Calculated properties

At the HISS+SOC level, VWRh4 in P2/m, monoclinic (remark: doubtful: it includes the strain energy of another functional's geometry) shows an energy of mixing ΔE_mix (reference states: WRh2 and VRh2, both in space group I4/mmm) of -23.85 meV atom⁻¹.